Li3Bi (#194); HSE06; density: 4.595 g/cm³; mean distance to the nearest neighbour: 2.749 Å; lattice constant a: 4.759 Å; lattice constant c: 8.468 Å; mean distance from the Bi site to its 11 nearest neighbours: 2.945 Å [lab value: Li3Bi (Fm-3m): density = 5.06 g/cm³]
ZrW3S7Se (#156); rVV10; energy of formation: -0.78 eV per atom
B2 AlIr (#221); PET-OMAD-S (machine-learned potential); shear modulus (Hill average): 113.7 GPa; Young's modulus (Hill average): 292.3 GPa; elastic constant C11: 349.7 GPa; elastic constant C12: 165.8 GPa; elastic constant C44: 131.0 GPa; highest zone-centre vibration of the computed cell: 337.7 cm⁻¹
MgYAlPb2 (#156); PBEsol; density of states within about 0.2 eV of the Fermi level: 0.215 states/eV per atom
Sc2ZnSnO6 (#146), +1% uniaxial deformation along [0001]; DD-r²SCANH; calculated smallest direct gap: 5.843 eV
kesterite Ag2ZnGeS4; HISS; calculated smallest direct gap: 2.829 eV [lab value: Ag2ZnGeS4 (tetragonal, I-42m): band gap = 2.5 eV]
Ge3Si (P-4m2), +3% uniaxial strain along [001]; r²SCAN-L; calculated band gap: 0.30 eV
LaPd2GeSi (#107); HSE06; elastic constant C33: 186.9 GPa; elastic constant C44: 61.29 GPa; Poisson's ratio (Hill average): 0.309; longitudinal speed of sound in a polycrystal: 4.883 km/s; transverse speed of sound in a polycrystal: 2.569 km/s; elastic Debye temperature: 321.8 K
Nb2AuC (#194); PBEsol; elastic constant C33: 342.6 GPa; elastic constant C44: 73.82 GPa; Poisson's ratio (Hill average): 0.322; longitudinal speed of sound in a polycrystal: 5.418 km/s; transverse speed of sound in a polycrystal: 2.778 km/s; elastic Debye temperature: 378.8 K
Mg6HgSe3Te4 (#160); MACE-MPA-0 (machine-learned potential) (remark: without LO-TO splitting); top optical phonon: 280 cm⁻¹
GaAl4As3Sb2 (#160); PBEsol; transverse speed of sound in a polycrystal: 2.869 km/s; elastic Debye temperature: 324.1 K
TlPS2TeSe (#1); r2SCAN; lowest optical phonon at the zone centre (negative if imaginary): 45.86 cm⁻¹
Zn2Al3GaO8 (R-3m); MACE-MPA-0 (machine-learned potential); bulk modulus: 184 GPa
Ti4PtZn (#123); r2SCAN; resistivity at 300 K: 34.6 μΩ cm
BaLaNi2P2 (P-3m1); AM05; density of states within about 0.2 eV of the Fermi level: 0.433 states/eV per atom
V4N3 (#139); r2SCAN (remark: without LO-TO splitting); top optical phonon: 662 cm⁻¹
Al4N3P (#215), +1.5% (001) biaxial strain; PBEsol (remark: without LO-TO splitting); top optical phonon: 571 cm⁻¹
2H-CrS2 (P63/mmc); PBEsol+DMFT; largest lasting moment of a d shell in the paramagnet: 0.000 μB; largest instantaneous moment of a d shell: 1.887 μB
Na2ZnSnTe4 (#82); HSE06; energy of formation: -0.64 eV per atom
ScIn2GaN4 (#25); DSH; calculated band gap: 1.41 eV
TaNbCu3Al3 (#99); BEEF-vdW; volume: 15.1 Å³ per atom
WHfNbO6 (#1), constrained to the WHfTiO6 lattice; MACE-MPA-0 (machine-learned potential); lowest optical phonon at the zone centre (negative if imaginary): 50.84 cm⁻¹
Ba3SnTi2O9 (#164); r2SCAN; volume: 13.2 Å³ per atom
MoCoRh5Pb (#47); HSEsol; calculated band gap: 0.00 eV
Zr2TiS3Se3 (#156); HSE06; calculated band gap: 0.93 eV
YNbO4 (#141), [100], [001] shear strain component = +3%; PET-OMAD-S+D3(BJ) (machine-learned potential); energy relative to the unstrained cell: 1.233 meV/atom; shear stress: 0.901 GPa
In3ScO6 (#148); r2SCAN; lowest optical phonon at the zone centre (negative if imaginary): 93.92 cm⁻¹; mean electronic relative permittivity: 4.303; long-wavelength refractive index (mean over directions): 2.075; birefringence (extraordinary less ordinary index): -0.032
TiRuTe (#216), constrained to the TiFeTe lattice; r²SCAN+rVV10; calculated band gap: 1.02 eV
zinc-blende BeTe, +2.4% biaxial strain parallel to (110), zero out-of-plane strain; r2SCAN; energy relative to the unstrained cell: 11.61 meV/atom; mean in-plane stress, positive in tension: 3.268 GPa
MgCu5 (Cmmm); EAM (force field) (remark: doubtful: it relaxed to a cell whose proportions differ from the given one's by over 8%); lowest optical phonon at the zone centre (negative if imaginary): 48.40 cm⁻¹
Cs2GeF4Br2 (#139); PBEsol; bulk modulus: 13 GPa
YNbGa (#129), constrained to the YNbSi lattice; LAK; density of states within about 0.2 eV of the Fermi level: 0.542 states/eV per atom